| Crystal | Space group | Case | Functional | Remark | Top optical phonon [cm⁻¹] |
|---|---|---|---|---|---|
| RbCs2AsF6 | Fm-3m | uniaxial [110] strain of +1.6%, laterally clamped | hybrid DFT (HSE06) | without LO-TO splitting | 473 |
| ordered AlP0.5Sb0.5 | R3m | uniaxial strain ∥ [0001]: +0.75% | hybrid DFT (HSE06) | without LO-TO splitting | 436 |
| InPtZr6 | Pm-3 | - | hybrid DFT (HSE06) | without LO-TO splitting | 249 |
| In3NAs2 | P3m1 | -1% biaxial strain parallel to (10-10) | DFT (PBEsol) | without LO-TO splitting | 490 |